At the HSE level, intermetallic Hf₄IrAu (P4/mmm, tetragonal) (+1% uniaxial strain along [001]) shows a density of states N(E) averaged over approximately EF ± 0.2 eV of 0.340 states/eV per atom, an E_strain of 0.431 meV/atom and a uniaxial stress (tension positive) of 1.052 GPa.